DFT results

Compound & System & Functional & Remark & Activation energy for permeation, from the gas phase to the top of the easiest path through the glass [eV] & Diffusion barrier (highest point on the lowest-barrier path through the glass, relative to the lowest-energy site) [eV] & ZPE correction to the permeation barrier [eV] \\
\hline
densified amorphous SiO2 & one NH3 molecule, at one cell's bottleneck, in a ring of 6 Si and 6 O atoms, centred 2.05 Å from the nearest atom of the undisturbed glass, closest contact H to O 1.70 Å & r²SCAN+rVV10 & not checked against measurements; the glass is a bond-switching model; a lower path may be missing & 1.73 & 2.36 & 0.20 \\